First-principles data

At the LDA+U level, BaSrTiSnO<sub>6</sub> [Pmmm, orthorhombic] shows a cell volume per atom of 12.8 Å^3/atom. At the DFT (r2SCAN) level, ZrTi2N2O [I4mm] shows a cell volume per atom of 10.6 Å^3/atom.